optPBE-vdW run on VMn3Ge2C2 in P3m1 finished: V/N = 11.5 A^3/atom
PET-OMat-S+D3(BJ) (machine-learned potential) run on monoclinic AsN in C2/m finished: V/N = 24.0 A^3/atom
PBEsol run on orthorhombic AgSbS in Pmn21 finished: V/N = 22.4 A^3/atom
r²SCAN run on cubic CaZrCl6 in Fm-3m finished: V/N = 35.1 A^3/atom